Simulation summary

formula & symmetry & method & theoretical band gap [eV] \\
\hline
Ca₅PoSe₄ & I4/m & HSE06 & 2.7 \\
LaSbO & I4/mmm & HSE06 & 0.0 \\
Tl3La2NpSe6 & C2/m & r²SCAN+rVV10 & 1.6 \\
KAsS₃ & P2₁ & r²SCAN+rVV10 & 2.1 \\
Co₂ZrGe & Fm3̄m & r²SCAN & 0.0 \\
PtRuO₄ & Cmmm & HSE06 & 1.4 \\
CsLa₂CuS₄ & Cmcm & HSE06 & 2.0 \\
TiMoNi₆ & Pmm2 & r²SCAN & 0.0 \\
Mn₅V₄O₁₂ & C2/c & HSE06 & 1.9 \\
Ni₃InTe₂ & I4/mmm & HSE06 & 0.0 \\
RbNaZn₃O₄ & Cm & r²SCAN & 1.8 \\
Ga₄GeSb₂Se & I4̄2m & GW (G0W0 from r²SCAN) & 0.7 \\